Computed values

[PBEsol+DMFT] Au₄V [C2/m]: largest local d moment surviving at long times in the paramagnet = 2.627 μB, instantaneous d-shell moment (maximum over sites) = 3.003 μB
[PBEsol+DMFT] CrGaInO₆Sc [R3]: largest local d moment surviving at long times in the paramagnet = 2.936 μB, instantaneous d-shell moment (maximum over sites) = 3.065 μB
[PBEsol+DMFT] Mn4Ni5 [I4/mmm], -1.5% biaxial strain in the (001) plane (remark: not the ground state): largest local d moment surviving at long times in the paramagnet = 3.189 μB, instantaneous d-shell moment (maximum over sites) = 3.432 μB
[PBEsol+DMFT] Ba2CoAl [R3m]: largest local d moment surviving at long times in the paramagnet = 0.220 μB, instantaneous d-shell moment (maximum over sites) = 1.382 μB, quasiparticle mass enhancement factor m*/m_b = 1.195